Computed values

Task: estimate the PBE result for the F–Si–O–Si–NH2 dimer configuration under −1% strain.
Answer: strain and crowding energy -0.17 eV per dimer and ionisation energy 4.90 eV

Q: What does r²SCAN+rVV10 give for YAu (#63) (spin-unpolarized)?
A: The density is 10.12 g/cm³, the cohesive energy is 5.02 eV/atom and the states at Fermi level is 0.707 per eV per atom.

Task: estimate the r2SCAN result for CaYPd6 (#123).
Answer: density 9.28 g/cm³, energy above competing phases 27 meV/atom, cohesive energy 4.55 eV/atom and states at Fermi level 0.65 per eV per atom

Task: estimate the r2SCAN result for LaCoBN (#129).
Answer: density 7.24 g/cm³, energy above competing phases 21 meV/atom, cohesive energy 5.88 eV/atom and states at Fermi level 0.19 per eV per atom

Q: What does PBE give for the (111) surface of CsCl-type LaTl (#221)?
A: The work function is 3.30 eV.

Q: What does r²SCAN give for magnesium-doped CuScO2 with a dopant concentration of 10^20.2 cm⁻³, annealed at 775 °C after growth at 1100 °C, an anion share of 0.53, a copper share of 1 and a hydrogen partial pressure of 10^−2 bar (remark: hydrogen from H2 or its compound with the anion, whichever gives it the lower chemical potential)?
A: The acceptor level is 0.256 eV.

Q: What does r2SCAN give for CdCo2O4 spinel?
A: The calculated band gap is 1.53 eV.

Task: estimate the r2SCAN result for ThP2S6 (P42/m).
Answer: mean surface energy of the equilibrium shape 0.33 J/m², share of the equilibrium shape on its main form of face 58 %, flatness of the equilibrium shape 1, elongation of the equilibrium shape 1.44, sphericity of the equilibrium shape 0.90 and formation energy of a 5 nm particle -0.929 eV per atom

Task: estimate the r²SCAN+rVV10 result for ordered Ga0.75Al0.25Sb (#215).
Answer: volume 28.6 Å³/atom

Task: estimate the r²SCAN+rVV10 result for the (110) surface of YWTc2 (Fm-3m).
Answer: surface energy 2.33 J/m2

Q: What does PBEsol barriers and modes in the five-frequency model give for solute Pb in host Ag (T = 415 °C, −0.5 GPa applied) (remark: positive pressure is hydrostatic tension)?
A: The log10 of the solute's D in cm²/s is -13.49.

Q: What does PBE give for the (0001) surface of Ni3S4 (#164) (spin-unpolarized)?
A: The work function is 5.66 eV.

Q: What does r²SCAN give for GaAs doped to 10^18.36 cm⁻³ with beryllium and grown at 500 °C with the anion chemical potential a fraction 0.65 of the way from the anion-poor to the anion-rich limit?
A: The log10 of the holes per cm³ is 18.36, the acceptor level is 0.0202 eV and the supersaturation is -0.643 eV.

Q: What does r2SCAN give for Pr3PtP2 (Cmcm)?
A: The energy of formation is -1.56 eV/atom.

Q: What does r2SCAN give for double perovskite Ca2MgTeO6?
A: The density is 4.67 g/cm³, the energy above competing phases is -24 meV/atom and the cohesive energy is 5.07 eV/atom.

Q: What does r2SCAN give for YZr4Si3 (#63)?
A: The density is 5.53 g/cm³, the energy above competing phases is 44 meV/atom, the cohesive energy is 5.94 eV/atom and the states at Fermi level is 0.42 per eV per atom.